crystal	system	method	remark	log10 of the reactive sticking coefficient at 300 °C, neglecting site blocking by the layer
HCHO* → HCO* + H* step on ruthenium(0001) carrying 3.1 preadsorbed N,N'-dimethylacetamidinate (Me-amd) ligands per nm²	1.59 nm² cell, Me-amd: N,N'-dimethylacetamidinate	harmonic transition-state theory on r2SCAN+rVV10//rev-vdW-DF2	the same calculation in rev-vdW-DF2 missed its lab check on clean surfaces' barriers; any barrier to entering the layer is left out	0.0
CH3CH2OH* dissociation to CH2CH2OH* + H* on CH2CHCHCH2/Mo(110) with 1.8 CH2CHCHCH2 species/nm²	cell cross-section 1.12 nm^2	harmonic transition-state theory on RPBE//rev-vdW-DF2	the layer has a lower arrangement that the search missed; any barrier to entering the layer is left out	-13.1